## methylated amorphous SiO2 with 2.8 × 10¹⁴ Si-CH3/cm² and 1.4 × 10¹⁴ OH/cm² (SiOCH model), reaction O-H* + Ru(PhEt)(Et-chd) → O-Ru(PhEt)(Et-chd·H)* (Ru(PhEt)(Et-chd) = (1-ethyl-1,4-cyclohexadiene)(ethylbenzene)ruthenium) at a full inhibitor layer of bis(dimethylamino)dimethylsilane (bound by SiMe2(NMe2)2 + H* → SiC4H12N* + C2H7N; 0.7 per nm²), A = 1.45 nm², P = 10 Pa
transition-state theory on r2SCAN+rVV10 results
remark: not checked against measurements; one patch of a glass that a learned potential made; the slab may have a lower form; with estimated vibrations
Arrhenius activation energy of the reaction from the adsorbed state (250 °C): 1.85 eV
log10 of the prefactor of the reaction from the adsorbed state in s⁻¹ (250 °C): 12.6
log10 of the rate constant of the reaction from the adsorbed state in s⁻¹ (250 °C): -5.2
log10 of the reverse rate constant in s⁻¹ (250 °C): 1.8
log10 of the forward rate per site in s⁻¹, ignoring the reverse reaction (250 °C): -14.4